First-principles data

According to r²SCAN+D3(BJ), the α-CuV2O6 (100) surface [P-1] (10.0 Å film) (remark: doubtful) has a net spin moment of 0.11 μB per atom.

At the GLLB-SC level, a sheet of Sb2AsPO8 shows a CBM effective mass of 0.94 m_e.

At the LDA level, ScTiN2 [P4/mmm] shows an atomic volume of 9.9 Å³/atom.

At the LDA level, the (110) surface of MoN [I4/mmm] (6.0 Å film) shows a work function φ of 3.91 eV. Experimentally, MoN (phase not stated) has a work function of 5.33 eV (capacitor top electrode material).

According to r2SCAN, N substituting for O (site 4 of 4) in HfWO4 [Pc] (1 in 16) has a cell parameter a of 5.030 angstrom, a b-axis lattice constant of 5.056 angstrom, a c-axis length of 5.291 angstrom, an average distance from the dopant site to its 3 nearest neighbors of 2.012 angstrom and a relative change in volume per atom of 0.369 %.

At the r²SCANh level, a 2D slab of W2Mo3S3Se7 [Cm] (2 layers) shows a calculated band gap of 1.73 eV.

At the r2SCAN level, the neutral Cu vacancy in Cu2GaAlO4 [C2/m] (under +2.4% of biaxial strain in the (10-10) plane, 32-atom cell, from the pure elements) (remark: doubtful: it includes the strain energy of another functional's geometry) shows a formation energy E_f of 1.24 eV.

At the LDA level, As on the Si site (next to 6 Ni and 4 Si) in ordered NiGe0.25Si0.75 [Pmm2] (8.33% As) shows a N(E) within ~0.4 eV of E_F of 0.354 states/eV per atom.

According to PBEsol, the neutral Si vacancy (site 1 of 2) in SiO2 [P-1] (36-atom cell) has an average outward relaxation of the first-neighbor shell around the defect of -0.091 angstrom and a displacement d_max of the most displaced host atom of 0.541 angstrom.

According to r²SCAN+D4, B on the C site in Si2CO6 [C2] (1 in 6) (remark: doubtful: the cell isn't fully relaxed) has a net magnetic moment of the simulation cell (spin only) of 1 μB and a maximum atom-resolved spin moment of 0.258 μB.

According to PBE+D3(BJ), a 2D slab of BiSbTe3 [R-3m] (1 layer) has a cleavage energy of 0.47 J m-2.

At the r²SCAN+D3(BJ) level, HfSn3S8 [P-3m1] shows an atomic volume of 23.0 Å³/atom.

At the HSE06@PBE level, the Li2HfO3 (100) surface [C2/m] (9.3 Å film) shows a calculated lowest direct bandgap of 6.310 eV.

At the r2SCAN level, Ge3TiO8 [C2/m] shows a cell parameter a of 8.916 angstrom, a b-axis lattice constant of 5.815 angstrom, a c-axis length of 4.460 angstrom and a β angle of the conventional unit cell of 90.24 degrees.

At the PBEsol level, the LaRh2InSb (100) surface [I4mm] (6.6 Å film) shows a calculated band gap of 0.00 eV.

According to PBEsol, CdMg2ZnTe4 [Pm] has an atomic volume of 32.2 Å³/atom.

According to PBEsol+D3, the (001) surface of CsGaS2-mC16 [C2/c] (13.8 Å film) has an ionization potential of 4.98 eV.

According to WC, the ordered Sc0.8Al0.2N (110) surface [C2/m] (8.8 Å film) has an ionization potential of 3.24 eV.

According to RPBE, IrCoPd2As2 [Pmn21] has a N(E) within ~0.4 eV of E_F of 0.439 states/eV per atom.

At the HSE06 level, the SnGe4STe4 (11-20) surface [R3m] (4.2 Å film) shows a calculated lowest direct bandgap of 1.117 eV.

At the SevenNet-l3i5 (machine-learned potential) level, WTeMo2O12 [I4mm] shows a highest Gamma-point phonon wavenumber of the calculated cell of 1003 cm^-1.

According to r²SCAN+rVV10, the neutral Ge vacancy (4-fold site) in ordered Ge1.5Si1.5N4 [R-3m] (28-atom cell, from the pure elements) (remark: doubtful: it includes the strain energy of another functional's geometry) has a formation energy E_f of 8.59 eV.

At the PBEsol level, Na3AsS4 [P-421c] shows a bulk modulus K of 25 GPa.

At the PBEsol level, a neutral Zr-on-Ba antisite in Ba2ZrHfO6 [P4/mmm] (30-atom cell) (remark: doubtful: the moment doesn't fit the electron count, so bands are partly filled on this k-mesh) shows a calculated largest energy gap near the Fermi level of 2.961 eV and a calculated ε(lowest unoccupied) − ε(highest occupied) of 0.000 eV.

At the PBE+D3(BJ) level, Cd6SSe2Te3 [Cm] shows a CBM effective mass of 0.07 m_e.

According to MS2, the AuCu (100) surface [Pmmn] (8.4 Å film) has a work function φ of 4.81 eV.

According to PBEsol, the InGa2Al2As5 (11-20) surface [R3m] (4.1 Å film) has an ionization potential of 5.39 eV.

At the PBEsol level, the (100) surface of Re3Ir [I4/mmm] (3.9 Å film) shows a N(E) within ~0.2 eV of E_F of 1.395 states/eV per atom.

According to PBEsol, a (110)-oriented film of Rh (about 8 Å thick) has a N(E) within ~0.2 eV of E_F of 1.637 states/eV per atom.

According to PBEsol, the GaSnTe2 (110) surface [P4/mmm] (6.1 Å film) has a work function φ of 4.35 eV.

According to PBEsol, GaBP2 [P3m1] has an enthalpy of formation of -0.15 eV atom⁻¹.

At the PBE0 level, the neutral Zn vacancy in K4ZnP2 [R-3m] (under +1% of biaxial strain in the (0001) plane, 28-atom cell) (remark: doubtful) shows a calculated largest energy gap near the Fermi level of 1.451 eV.